We ran B1WC on MgZnSi2As4 (Pc) (remark: doubtful: it includes the strain energy of another functional's geometry) and found that its energy of mixing from MgSiAs2 and ZnSiAs2 in the Pna21 structure is 9.435 meV/atom.